formula, symmetry, theory, calculated E_gap [eV]
Cs2GaCl5, "I4mm, #107", HSE06, 4.93
ScAgIn2, "Fm-3m, #225", HSE06, 0.00